Task: estimate the r2SCAN ΔSCF on r2SCAN+rVV10 geometries result for an F atom (bonded to Mo; one of 3 alike) of intact adsorbed MoF6 on bare hexagonal La2O3(0001) (coverage 0.83 per nm²) (remark: not checked against measurements; partly dissociated, with a bond stretched by over 18%; at best metastable, as a reacted form is lower; a bond of the surface opens).
Answer: initial-state part of the F 1s shift (relative to F bonded to Mo in gaseous MoF6) -2.46 eV

Q: What does r2SCAN ΔSCF on r2SCAN+rVV10 geometries give for an F atom (bonded to S, and to Zr of the surface) of intact adsorbed SF6 on hydroxylated ($\bar{1}$11) surface of monoclinic ZrO$_2$ with 4.5 bridging OH groups per nm² (coverage 0.75 per nm²) (remark: not checked against measurements)?
A: The initial-state part of the F 1s shift (relative to F bonded to S in gaseous SF6) is 0.46 eV.

Q: What does r2SCAN ΔSCF on r2SCAN+rVV10 geometries give for an F atom (in F5W; bonded to W; accepting an H bond from O; one of 5 alike) of the adsorbed product of the step O-H* + WF6 → O-WF5* + HF on OH/H-terminated Si$_{0.5}$Ge$_{0.5}$(100) (OH on Si and H on Ge of each dimer, alternating sides along the row) (coverage 0.82 per nm²) (remark: not checked against measurements; one random arrangement of the alloy; the product may have lower forms)?
A: The initial-state part of the F 1s shift (relative to F bonded to W in gaseous WF6) is -1.39 eV.